Calculated properties

At the HSE06@PBE level, a 2D form of Al$_4$S$_2$SeTe (remark: doubtful) shows an electron affinity of 3.62 eV. According to TPSS, RuFe3C4 (R3) has a calculated smallest direct gap of 0.511 eV. According to rev-vdW-DF2, trigonal ReSnS$_{2}$Te$_{2}$ (P3m1) has a density of 7.440 g/cm³, a mean distance to the nearest neighbour of 2.831 Å, a lattice constant a of 3.240 Å, a lattice constant c of 15.33 Å and a mean distance from the Re site to its 6 nearest neighbours of 2.423 Å. According to r2SCAN meta-GGA, θ-TaN (P-6m2) has an energy of formation of -1.33 eV/atom. In the lab, TaN (phase not stated) shows a formation enthalpy of -58.2 kcal/mol, or -1.26 eV/atom (298 K). At the PET-MAD-S 1.6 (machine-learned potential) level, beta-N$_4$Si$_3$ (biaxially strained by +1.5% in the (0001) plane) shows an energy relative to the unstrained cell of 7.773 meV/atom and a mean in-plane stress, positive in tension of 7.909 GPa. According to DFT (PBE), rhombohedral SeTeZn$_2$ (R3m) has a volume of 26.4 Å³/atom. According to DFT-LDA, monoclinic GeHf$_2$O$_8$Sn (Cm) (remark: doubtful) has a hole mass (harmonic mean over directions) of 4.827 m_e. At the PET-OMAD-S+D3(BJ) (machine-learned potential) level, cubic InP (F$\bar{4}$3m) (biaxially strained by -0.5% in the (001) plane) shows an energy relative to the unstrained cell of 0.367 meV/atom and a mean in-plane stress, positive in tension of -0.455 GPa.